Simulation summary

ZnFeGeO4 (space group P4122)
functional: r2SCAN+U
E_f: -1.77 eV/atom

Sc9Sn3C2 (space group P-3m1)
functional: r2SCAN
E_f: -0.76 eV/atom

Sc2VNi9 (space group P4/mmm)
functional: r2SCAN
E_f: -0.33 eV/atom

Rb2CoI5 (space group I4mm)
functional: r2SCAN+U+rVV10
E_f: -0.89 eV/atom

Sc11Zn4In9 (space group Cmmm)
functional: r2SCAN
E_f: -0.49 eV/atom

Pd7In (space group Fm-3m)
functional: r2SCAN
E_f: -0.25 eV/atom

C14H12BrF3O2 (space group P21)
functional: r2SCAN+rVV10
E_f: -0.36 eV/atom

Sc4C2PS (space group P-6m2)
functional: r2SCAN
E_f: -1.25 eV/atom

AgMoBr6 (space group R-3)
functional: r2SCAN+U+rVV10
E_f: -0.47 eV/atom

C12H14Br2CdN2 (space group P21/c)
functional: r2SCAN+rVV10
E_f: -0.16 eV/atom

BaUZrO6 (space group P-31c)
functional: r2SCAN
E_f: -3.47 eV/atom

ZnCr2O4 (space group P1)
functional: r2SCAN+U
E_f: -2.21 eV/atom
experimental value: ZnCr2O4 (Fd-3m): formation enthalpy -1554 kJ/mol (298 K)

Y2Zr4In3N3 (space group C2/c)
functional: r2SCAN
E_f: -1.24 eV/atom

CaGdNi2Al4 (space group Amm2)
functional: r2SCAN
E_f: -0.56 eV/atom

C3H9Cl4SSb (space group C2/c)
functional: r2SCAN+rVV10
E_f: -0.47 eV/atom

Ca2Ni4GaP3 (space group P-4m2)
functional: r2SCAN
E_f: -0.81 eV/atom